{"formula": "ZrO₂ (amorphous)", "case": "reaction Zr-O + H2O → Zr-OH + H-O of one molecule with one Zr-O bond, at one 2.05 Å bond picked as typical, with the attacked Zr bonded to 7 O, and the leaving O to 3 Zr at angles of 98° and 140° to the bond, with the molecule beside it, before it reacts", "xc": "r2SCAN+rVV10", "remark": "a learned potential made the glass; other bonds change too", "Bader effective charge of the Zr being attacked [e]": 2.66, "leaving O Bader charge [e]": -1.32, "Bader charge on the O atom of the molecule [e]": -1.33, "atoms-in-molecules (AIM) net charge of the transferred hydrogen [e]": 0.64}